Calculated properties

Formula & System & Method & Remark & Calculated reaction energy of the conversion reaction [eV] \\
\hline
bare anatase TiO2(101) & reaction Ti* + SiBr4(g) → [1 Si in Ti's place]* + TiBr4(g) at a top Ti atom (originally bonded to 5 O), 1.55 nm² cell & HSE06-D3(BJ)//r2SCAN+rVV10 & not checked against measurements & -0.04 \\